Simulation summary

Compound  System  Theory  Lattice constant a [Å]  Mean distance from the doped site to its 14 nearest neighbours [Å]  Change in volume per atom [%]
β-Ti3Au  point defect Hf_Ti, 8.33% Hf substitution  r²SCAN  5.119  2.996  1.846